Simulation summary

Compound; Symmetry; Case; Functional; Result
Sc2Zn16Ge; R3m; (10-10)-oriented surface; r2SCAN; surface energy 1.1 J/m2
AgSn4Se8; R-3m; (01-12)-oriented surface; RPBE; surface energy 0.1 J/m2
Ca2Fe2Ni15; R-3m; (0001)-oriented surface; r2SCAN; adsorption energy of whole H2O in r2SCAN -0.74 eV
1T-RhTe2; P-3m1; -; r²SCAN+D4; "exfoliation energy 42.6 meV/Å²; exfoliation energy without the dispersion term 25.2 meV/Å²"